Calculated properties

crystal  system  functional  remark  thermochemical threshold at 0 K [eV]
dissociative electron capture by gaseous CF4 to give CF3⁻ and atomic fluorine  -  CCSD(T)//ωB97X-D3(BJ)  not checked against measurements  3.80
gas-phase dissociative electron attachment e⁻ + AlH2(NMe2) → AlH2⁻ + NMe2  -  PBE0-D3(BJ)//ωB97X-D3(BJ)  not checked against measurements  2.85
gas-phase dissociative ionization e⁻ + C4F10 → n-C3F7⁺ + CF3 + 2 e⁻  parent molecule: decafluorobutane  B2GP-PLYP-D3(BJ)//ωB97X-D3(BJ)  this method's mean absolute error is over its lab check's limit  12.91
the gas-phase dissociative ionization e⁻ + GeH3Et → GeH3 + C2H5⁺ + 2 e⁻  -  PBE0-D3(BJ)//ωB97X-D3(BJ)  not checked against measurements  11.22
gas-phase electron–GaH3 collision process yielding the GaH2⁺ fragment ion, a neutral H atom and 2 free electrons  -  PBE0-D3(BJ)//ωB97X-D3(BJ)  not checked against measurements  10.32
the gas-phase dissociative ionization e⁻ + MoO2HCl → Mo(O)HCl + O⁺ + 2 e⁻  -  r2SCAN-D4//ωB97X-D3(BJ)  not checked against measurements  20.24
formation of [CF3]⁻ and rearranged [Al(CF3)2]⁺ from Al(CF3)3(g) by an electron-impact ion-pair process  -  ωB97M-V//ωB97X-D3(BJ)  not checked against measurements  6.45
gas-phase dissociative ionization e⁻ + ZrMe3 → ZrMe2 + CH3⁺ + 2 e⁻  -  B2GP-PLYP-D3(BJ)//ωB97X-D3(BJ)  not checked against measurements; a ground state's spin is unsure  12.94
the gas-phase dissociative ionization e⁻ + Mo(NH2)2 → Mo(NH2) + NH2⁺ + 2 e⁻  -  ωB97M-V//ωB97X-D3(BJ)  not checked against measurements; a structure keeps a stray imaginary mode  14.70
dissociative electron capture by gaseous SeO2F2 to give SeO2F⁻ and atomic fluorine  -  r2SCAN-D4//ωB97X-D3(BJ)  not checked against measurements  -0.87
the gas-phase ion-pair formation e⁻ + TeI2 → TeI⁺ + I⁻ + e⁻  -  PBE0-D3(BJ)//ωB97X-D3(BJ)  not checked against measurements  6.98
gas-phase dissociative electron attachment e⁻ + SeH(NMe2) → SeH⁻ + NMe2  -  r2SCAN-D4//ωB97X-D3(BJ)  not checked against measurements  -0.30
gas-phase dissociative electron attachment e⁻ + SbH2Ph → SbH2⁻ + Ph  -  ωB97M-V//ωB97X-D3(BJ)  not checked against measurements  1.49
gas-phase ion-pair dissociation e⁻ + WO2F → WOF⁺ + O⁻ + e⁻  -  r2SCAN-D4//ωB97X-D3(BJ)  not checked against measurements  14.61
dissociative electron capture by gaseous SCl3 to give SCl2⁻ and atomic chlorine  -  r2SCAN-D4//ωB97X-D3(BJ)  not checked against measurements  -1.10
gas-phase dissociative electron attachment e⁻ + TeMe → Te + CH3⁻  -  r2SCAN-D4//ωB97X-D3(BJ)  not checked against measurements  2.27
dissociative attachment process e + C6F12O → F⁻ + CF3CF2C(O)C(CF3)2 in the gas phase  parent molecule: perfluoro(2-methyl-3-pentanone)  r2SCAN-D4//ωB97X-D3(BJ)  not checked against measurements  0.93
gas-phase SH⁺ formation via e⁻ + P(SH)3 → P(SH)2 + SH⁺ + 2e⁻  -  CCSD(T)//ωB97X-D3(BJ)  not checked against measurements  12.91
the gas-phase dissociative electron attachment e⁻ + MoCl4(OtBu) → MoCl4⁻ + OtBu  -  PBE0-D3(BJ)//ωB97X-D3(BJ)  not checked against measurements  -0.30
gas-phase dissociative electron attachment e⁻ + ScEtCl2 → ScEtCl + Cl⁻  -  ωB97M-V//ωB97X-D3(BJ)  not checked against measurements  1.80
gas-phase dissociative electron attachment e⁻ + SnHEt → SnEt⁻ + H  -  B2GP-PLYP-D3(BJ)//ωB97X-D3(BJ)  not checked against measurements  1.63
dissociative attachment process e + CBrI → I⁻ + CBr in the gas phase  -  CCSD(T)//ωB97X-D3(BJ)  not checked against measurements  -0.95
dissociative electron capture by gaseous WSCl to give WCl⁻ and atomic sulfur  -  PBE0-D3(BJ)//ωB97X-D3(BJ)  not checked against measurements  4.13
gas-phase dissociative ionization e⁻ + SiMe3(OiPr) → SiMe3 + OiPr⁺ (rearranged) + 2 e⁻  -  r2SCAN-D4//ωB97X-D3(BJ)  not checked against measurements  10.47
the gas-phase dissociative electron attachment e⁻ + Ni(MeCp)(allyl) → Ni(MeCp)⁻ + allyl  -  PBE0-D3(BJ)//ωB97X-D3(BJ)  not checked against measurements; a ground state's spin is unsure  2.22
gas-phase dipolar dissociation e⁻ + HfCl → Hf⁺ + Cl⁻ + e⁻  -  ωB97M-V//ωB97X-D3(BJ)  not checked against measurements; includes a large, rough spin-orbit shift; spin-contaminated; an atom's spin-orbit lowering may be too small  7.95
gas-phase dissociative ionization e⁻ + MoMeF5 → MoF5 + CH3⁺ + 2 e⁻  -  B2GP-PLYP-D3(BJ)//ωB97X-D3(BJ)  not checked against measurements  10.83
gas-phase electron-impact dissociative ionization Pd(OH) + e⁻ → OH⁺ + Pd + 2e⁻  -  ωB97M-V//ωB97X-D3(BJ)  not checked against measurements  15.15
electron-induced loss of a singly charged sulfur cation from gas-phase WS3 leaving neutral WS2 and 2 free electrons  -  PBE0-D3(BJ)//ωB97X-D3(BJ)  not checked against measurements; a ground state's spin is unsure  15.13
the gas-phase ion-pair formation e⁻ + Te(tBu)F → TeF⁻ + tBu⁺ + e⁻  -  r2SCAN-D4//ωB97X-D3(BJ)  not checked against measurements  6.60
gas-phase electron–Mg(SiH3)Cl collision process yielding the Mg(SiH3)⁺ fragment ion, a neutral Cl atom and 2 free electrons  -  B2GP-PLYP-D3(BJ)//ωB97X-D3(BJ)  not checked against measurements  11.21
the gas-phase dissociative ionization e⁻ + IrCp(CO)(PH3) → IrCp(CO)⁺ + PH3 + 2 e⁻  -  ωB97M-V//ωB97X-D3(BJ)  not checked against measurements  9.30